Simulation summary

H_i in a-In-Ga-O (In:Ga = 2:1), mean over 6 sites with 1 In + 2 Ga around the hydroxyl's O, Fermi level at the conduction band minimum, against ½H2
functional: HSE06
remark: a learned potential made the glass; not checked against measurements
E_f (q = +1): -0.80 eV

4H-SiC, Al atom occupying a C lattice site, on the hexagonal site of C, net spin 2 μB at charge +1 and 1 μB at charge 0
functional: DD-r2SCAN
remark: the same atoms are lower as another defect; the spin is unsure; such values missed their lab check
emission linewidth at 0 K for electron capture by the +1 charge state: 0.39 eV
free-to-bound emission linewidth at 0 K (hole capture in charge state 0): 0.39 eV

Al0.67Sc0.33N, layered hexagonal, buckling suppressed by constraint, cation-site dopants Ca (8.33%) and Si (8.33%), stress-free, one quasi-random Al24Sc16Si4Ca4N48 cell
functional: HSE06 on r2SCAN+rVV10 geometries
remark: not checked against measurements
VBM relative to wurtzite, aligned at the anions: 0.48 eV
CBM relative to wurtzite CBM (aligned at the anions): -0.35 eV

NiSi (Pnma), Ge-O pair (Ge on Si's site and O off-centre on a vacant Ni site), MnP type structure, 96-site supercell, 4.58 Å apart, on lattice sites 4.04 Å apart, sharing no host neighbours, O beside 3 Si
functional: r²SCAN
closest O-Si contact: 1.74 angstrom
off-centre shift of oxygen relative to its lattice site: 1.15 angstrom